r2SCAN predicts that W₃MoO₁₂ (space group I4mm, no. 107) (external pressure of 4 GPa) has a computed smallest direct gap of 0.710 eV.
MACE-MPA-0 (machine-learned potential) gives Co₆Zn₂CSe (space group P4/mmm, no. 123) a formation energy of 0.42 eV per atom.
PBE predicts that Ge2Ga2Te5 (space group Cm) has a density of 5.899 g/cm³, a mean distance to the nearest neighbour of 2.741 Å, a lattice constant a of 13.23 Å, a lattice constant b of 5.922 Å, a lattice constant c of 9.101 Å and a β of the conventional cell of 133.2 °.
revPBE predicts that Pt₂Cu₂InAl (space group P6̄m2, no. 187) has a density of states at the Fermi level of 0.295 states/eV per atom.
SevenNet-0 (machine-learned potential) gives Na₂TaNbO₆ (space group Amm2, no. 38) a lowest optical phonon at the zone centre (negative if imaginary) of 28.74 cm⁻¹.
PET-OMat-S (machine-learned potential) gives CoAuAl₆ (space group P6̄m2, no. 187) (remark: without LO-TO splitting) a highest zone-center phonon of 387 cm⁻¹.
LDA predicts that CoFe (space group P2₁/m, no. 11) has a density of states within about 0.2 eV of the Fermi level of 1.097 states/eV per atom, a mean Fermi velocity of 2.730 10⁵ m/s, a spin polarisation near the Fermi level of -58.78 % and a largest spin moment on one atom of 2.468 μB. Experimentally, Fe0.5Co0.5 (B2, Pm-3m) has an ordered moment of 3 μB (for Fe, ordered alloy, approximate value, polarised neutron diffraction).
rev-vdW-DF2 predicts that SnGe₄SSe₄ (space group C2/m, no. 12) (+1% (001) biaxial strain) has an energy relative to the unstrained cell of 1.590 meV/atom and a mean in-plane stress, positive in tension of 1.097 GPa.